First-principles data

ZrSeTe (Cm, monoclinic), antimony on the tellurium site (site 1 of 4), 1 of 12 replaced by SG4 (remark: doubtful: it includes the strain energy of another functional's geometry) -> substitutional energy 1.31 eV
MgPbSnS3 (P3m1), (11-20) surface, 5.9 Å film by DFT-PBEsol -> surface energy γ 0.57 J m-2
Cu3Ag2 (P4/mmm, tetragonal), (100) slab, film 9.7 angstroms in thickness by HISS -> N(E) within ~0.2 eV of E_F 0.228 states/eV per atom
Rh3Ru4 (P63/m, hexagonal), (0001) slab, film 4.3 angstroms in thickness by HSE12 (remark: doubtful: it includes the strain energy of another functional's geometry) -> surface energy γ 2.57 J m-2
H3OBr (R3m, rhombohedral), freestanding sheet, N = 2 layers by HSE06+D3 -> m_e* 0.51 m_e
GeO2 (Pna21), (100) surface, 5.2 Å film by DFT (r2SCAN) -> ionisation energy 8.42 eV
AlZnAgSe3 (P1, triclinic) by hybrid DFT (HSE06) -> calculated energy gap 1.63 eV
AgYSSe (P21, monoclinic), (001) slab, film 13.0 angstroms in thickness by N12-SX (remark: doubtful: it includes the strain energy of another functional's geometry) -> surface energy γ 0.45 J m-2
AgNi2Te3 (P-3m1, trigonal), neutral silver vacancy defect, 36-atom simulation cell, with respect to the elemental phases by hybrid DFT (HSE06) (remark: doubtful: it includes the strain energy of another functional's geometry) -> E_f 0.21 eV
GaAlNi10As2 (I4/mmm, tetragonal) by DFT (LDA) (remark: doubtful: it includes the strain energy of another functional's geometry) -> formation energy per atom -0.38 eV atom⁻¹
Ti8N3O2 (C2/m, monoclinic), (110) slab, film 5.0 angstroms in thickness by DFT (r2SCAN) (remark: doubtful: it includes the strain energy of another functional's geometry) -> surface energy γ 2.13 J m-2
InCuSc (P31m, trigonal) by OFR2 -> N(E) within ~0.4 eV of E_F 0.466 states/eV per atom
MoAg2Br6, neutral antisite molybdenum on the silver sublattice in a sheet, 36-atom supercell by DFT (LDA) -> N(E) within ~0.4 eV of E_F 0.429 states/eV per atom, spin polarization ratio near the Fermi energy 90.26 %, total magnetic moment per cell 13 μB, highest spin magnetic moment among all atomic sites 2.544 μB
HfPtPb, (110) film, about 11 Å thick, with Ge for the outermost Pb by DFT (r2SCAN) -> work function Φ 4.15 eV
Al3Ag5 (P-4m2, tetragonal), gallium on the aluminum site (next to 8 Ag and 4 Al), 1 of 12 replaced by DFT-PBEsol -> N(E) within ~0.4 eV of E_F 0.271 states/eV per atom
Ca2BaP2 (P-3m1, trigonal) by optB88-vdW -> calculated energy gap 1.48 eV
Ir2SrGe2 (I4/mmm, tetragonal) by PET-OMAD-S (machine-learned potential) -> volume 18.6 Å³ per atom
Zn3AlMn4 (I4/mmm, tetragonal) by DFT (r2SCAN) -> N(E) within ~0.4 eV of E_F 0.600 states/eV per atom, spin polarization ratio near the Fermi energy -42.96 %, highest spin magnetic moment among all atomic sites 3.483 μB, energy relative to the composition-weighted average of MnAl and MnZn in their P4/mmm forms 15.63 meV per atom
RuGeSi (P4/nmm), (001) surface, 5.4 Å film by DFT (LDA) (remark: doubtful: it includes the strain energy of another functional's geometry) -> surface energy γ 1.34 J m-2
In8AuY2 (P4/mmm, tetragonal), neutral carbon interstitial, 33-atom supercell by optPBE-vdW -> N(E) within ~0.4 eV of E_F 0.422 states/eV per atom
FeCo3Al2 (P4/mmm), neutral Al-on-Fe antisite, 24-atom cell, from the pure elements by DFT-PBEsol -> E_f -1.19 eV
MgCd3Cu6Ga2 (P3m1) by DFT-PBEsol -> formation energy per atom -0.13 eV atom⁻¹
Ga2CuNi3Zr2 (P3m1, trigonal), tin on the gallium site (next to 3 Cu and 3 Ni), 1 of 8 replaced by DFT (r2SCAN) -> substitutional energy 0.45 eV
MgGa2SnN4 (Pm), neutral Mg-on-Sn antisite, 32-atom cell, from the pure elements by MACE-MPA-0 (machine-learned potential) -> E_f 0.51 eV